DFT results

Compound  Symmetry  Theory  Bulk modulus [GPa]  experiment
Sc<sub>3</sub>ZrN<sub>3</sub>  I-43m, No. 217  r2SCAN  165  -
Zn<sub>8</sub>Se<sub>7</sub>S  F-43m, No. 216  r2SCAN+rVV10  69  -
Li<sub>3</sub>Pd<sub>2</sub>Ga  I4<sub>1</sub>/amd, No. 141  r2SCAN  75  -
orthorhombic SrTcO<sub>3</sub>  -  r2SCAN  187  -
Cr<sub>4</sub>Ni<sub>15</sub>Ga  I4/m, No. 87  r2SCAN  191  -
Sr<sub>3</sub>CaS<sub>4</sub>  Cmmm, No. 65  r2SCAN+rVV10  56  -
Ti2TaTl  P4/mmm  r2SCAN  120  -
Rb<sub>5</sub>YO<sub>4</sub>  Pmmn, No. 59  r2SCAN  32  -
Ba<sub>2</sub>CaO<sub>3</sub>  P-3m1, No. 164  r2SCAN  84  -
krautite (MnHAsO<sub>4</sub>·H<sub>2</sub>O)  -  r2SCAN+U+rVV10  48  -
Ag<sub>2</sub>GeSeS<sub>2</sub>  Cmc2<sub>1</sub>, No. 36  r2SCAN+rVV10  55  -
pseudobrookite magnesium dititanate  -  r2SCAN+rVV10  181  bulk modulus = 158 GPa (karrooite, pseudobrookite type, disordered cations, isothermal, K' fixed at 4, high-pressure X-ray diffraction)
Nb<sub>6</sub>RuZn  P4/mmm, No. 123  r2SCAN  186  -
MoSi2-type FeAl2  I4/mmm  r2SCAN  126  -
LiBa3Ir2O9  P63/mmc  PBEsol  92  -
Ag<sub>2</sub>CdGeS<sub>4</sub>  Pna2<sub>1</sub>, No. 33  r2SCAN  59  -
dinickel germanide  P6<sub>3</sub>/mmc, No. 194  r2SCAN  198  -
NbGaGe  Cmcm  r2SCAN+rVV10  150  -
BiHg<sub>4</sub>Se<sub>2</sub>Cl<sub>5</sub>  P2<sub>1</sub>/c, No. 14  r2SCAN+rVV10  26  -
BaMg<sub>3</sub>Pt<sub>2</sub>  C2/m, No. 12  r2SCAN  59  -
FeCrTeO<sub>6</sub>  P-42<sub>1</sub>m, No. 113  r2SCAN+U  212  -
Sr3Ni4As4  Immm  r2SCAN  80  -
Bi15Sc16WO48  R3  r2SCAN  104  -
Tb<sub>2</sub>NiBi<sub>4</sub>  P-4m2, No. 115  r2SCAN+rVV10  70  -
beta-trilithium phosphate  Pmn2<sub>1</sub>, No. 31  r2SCAN  77  -
Li9Mg3Zn2  Immm  r2SCAN+rVV10  24  -
PrGeSi  Imma, No. 74  r2SCAN  76  -
PrCr<sub>2</sub>Al<sub>20</sub>  Fd-3m, No. 227  r2SCAN  91  -
Ca3SnSe4  Pm-3m  r2SCAN+rVV10  55  -
Sc<sub>2</sub>Hf<sub>2</sub>N<sub>3</sub>  C2/m, No. 12  r2SCAN+rVV10  194  -
ScPt<sub>12</sub>B<sub>6</sub>  Cmc2<sub>1</sub>, No. 36  r2SCAN  215  -
BaEr2Te4  Pnma  r2SCAN+rVV10  46  -